Calculated properties

Calculations on AlCl₃IK in Pna2₁ with r²SCAN yield a volumetric mass density of 2.56 g/cm³, an energy relative to competing phases of 12 meV per atom and a cohesive energy (E_coh) of 3.40 eV atom⁻¹.